Calculations on delafossite ScCuO2 in R-3m (-2.4% uniaxial strain along [1-100]) with r²SCAN yield a ΔE vs. the undeformed cell of 4.341 meV atom⁻¹ and a longitudinal stress in uniaxial tension (+) or compression (−) of -4.551 GPa.
Calculations on InAl2N3 in P-3m1 (+1% uniaxial strain along [1-100]) with PET-OMat-S (machine-learned potential) yield a ΔE vs. the undeformed cell of 1.012 meV atom⁻¹ and a longitudinal stress in uniaxial tension (+) or compression (−) of 3.284 GPa.